[r2SCAN meta-GGA] hafnon (hafnium silicate), biaxial ε∥ = +1%, (001) plane: E(ε) − E(0) = 2.542 meV per atom, mean biaxial stress (tension positive) = 4.122 GPa
[HSE06 hybrid DFT] trigonal Hf2Ni4ZnGa in No. 164, ε_[1-100] = +1.6%, uniaxial: calculated Eg = 0.00 eV